Calculated properties

1. NdPdSb2 in P4/nmm, no. 129: r²SCAN wavelength of the dip in R(λ) 530 nm, reflectance at the dip 41 %
2. Au4CrZn3 in R-3m, no. 166: r²SCAN average Bader volume of Cr 11.2 Å^3, average Bader volume of Au 20.4 Å^3, average Bader volume of Zn 11.5 Å^3